scalar-relativistic r2SCAN run on free pair of neutral cobalt and copper atoms, lowest electronic state found, spin-unrestricted finished: number of spin-up minus spin-down electrons with the atoms 1.5 Å apart = 2, number of spin-up minus spin-down electrons with the atoms 1.6 Å apart = 2, number of spin-up minus spin-down electrons with the atoms 1.8 Å apart = 2, number of spin-up minus spin-down electrons with the atoms 2 Å apart = 2
scalar-relativistic r2SCAN run on free pair of neutral silicon and phosphorus atoms, lowest electronic state found, spin-unrestricted finished: number of spin-up minus spin-down electrons with the atoms 1.6 Å apart = 1, number of spin-up minus spin-down electrons with the atoms 1.8 Å apart = 1
scalar-relativistic r2SCAN run on free pair of neutral oxygen and tungsten atoms, lowest electronic state found, spin-unrestricted finished: number of spin-up minus spin-down electrons with the atoms 0.5 Å apart = 0.00, number of spin-up minus spin-down electrons with the atoms 0.6 Å apart = 0.00, number of spin-up minus spin-down electrons with the atoms 0.7 Å apart = 0.00, number of spin-up minus spin-down electrons with the atoms 0.8 Å apart = 2, number of spin-up minus spin-down electrons with the atoms 0.9 Å apart = 2
scalar-relativistic r2SCAN run on free pair of neutral silver and tungsten atoms, lowest electronic state found, spin-unrestricted finished: number of spin-up minus spin-down electrons with the atoms 1.8 Å apart = 5, number of spin-up minus spin-down electrons with the atoms 2 Å apart = 5, number of spin-up minus spin-down electrons with the atoms 2.2 Å apart = 5, number of spin-up minus spin-down electrons with the atoms 2.4 Å apart = 5
scalar-relativistic r2SCAN run on an isolated pair of neutral K and Re atoms, lowest electronic state found, spin-unrestricted finished: number of spin-up minus spin-down electrons with the atoms 0.3 Å apart = 0.00, number of spin-up minus spin-down electrons with the atoms 0.35 Å apart = 0.00, number of spin-up minus spin-down electrons with the atoms 0.4 Å apart = 0.00, number of spin-up minus spin-down electrons with the atoms 0.45 Å apart = 0.00, number of spin-up minus spin-down electrons with the atoms 0.5 Å apart = 0.00, number of spin-up minus spin-down electrons with the atoms 0.6 Å apart = 0.00
scalar-relativistic r2SCAN run on free pair of neutral ruthenium and indium atoms, lowest electronic state found, spin-unrestricted finished: number of spin-up minus spin-down electrons with the atoms 1.4 Å apart = 1, number of spin-up minus spin-down electrons with the atoms 1.5 Å apart = 1, number of spin-up minus spin-down electrons with the atoms 1.6 Å apart = 1, number of spin-up minus spin-down electrons with the atoms 1.8 Å apart = 3, number of spin-up minus spin-down electrons with the atoms 2 Å apart = 3, number of spin-up minus spin-down electrons with the atoms 2.2 Å apart = 3
scalar-relativistic PBE0 run on free pair of neutral germanium and lead atoms, lowest electronic state found, spin-unrestricted (remark: unlike r2SCAN's) finished: number of spin-up minus spin-down electrons with the atoms 0.4 Å apart = 2, number of spin-up minus spin-down electrons with the atoms 0.45 Å apart = 2
scalar-relativistic r2SCAN run on free pair of neutral arsenic and ruthenium atoms, lowest electronic state found, spin-unrestricted finished: number of spin-up minus spin-down electrons with the atoms 0.8 Å apart = 3, number of spin-up minus spin-down electrons with the atoms 0.9 Å apart = 3, number of spin-up minus spin-down electrons with the atoms 1 Å apart = 3, number of spin-up minus spin-down electrons with the atoms 1.1 Å apart = 1, number of spin-up minus spin-down electrons with the atoms 1.2 Å apart = 1, number of spin-up minus spin-down electrons with the atoms 1.3 Å apart = 1
scalar-relativistic Hartree-Fock run on an isolated pair of neutral Br and Re atoms, lowest electronic state found, spin-unrestricted (remark: unlike r2SCAN's) finished: number of spin-up minus spin-down electrons with the atoms 1.1 Å apart = 2, number of spin-up minus spin-down electrons with the atoms 1.4 Å apart = 4, number of spin-up minus spin-down electrons with the atoms 1.5 Å apart = 4, number of spin-up minus spin-down electrons with the atoms 2 Å apart = 6, number of spin-up minus spin-down electrons with the atoms 2.2 Å apart = 6
scalar-relativistic r2SCAN run on an isolated pair of neutral Sr and Zr atoms, lowest electronic state found, spin-unrestricted finished: number of spin-up minus spin-down electrons with the atoms 0.3 Å apart = 0.00, number of spin-up minus spin-down electrons with the atoms 0.35 Å apart = 0.00, number of spin-up minus spin-down electrons with the atoms 0.4 Å apart = 0.00, number of spin-up minus spin-down electrons with the atoms 0.45 Å apart = 0.00, number of spin-up minus spin-down electrons with the atoms 0.5 Å apart = 2, number of spin-up minus spin-down electrons with the atoms 0.6 Å apart = 2
scalar-relativistic MP2 run on free pair of neutral cadmium and tellurium atoms, lowest electronic state found, spin-unrestricted (remark: less sure, as one determinant describes the pair poorly; unlike r2SCAN's) finished: number of spin-up minus spin-down electrons with the atoms 0.9 Å apart = 2
scalar-relativistic r2SCAN run on an isolated pair of neutral B and Nb atoms, lowest electronic state found, spin-unrestricted finished: number of spin-up minus spin-down electrons with the atoms 0.4 Å apart = 2, number of spin-up minus spin-down electrons with the atoms 0.45 Å apart = 2, number of spin-up minus spin-down electrons with the atoms 0.5 Å apart = 2, number of spin-up minus spin-down electrons with the atoms 0.6 Å apart = 2, number of spin-up minus spin-down electrons with the atoms 1 Å apart = 2, number of spin-up minus spin-down electrons with the atoms 1.1 Å apart = 2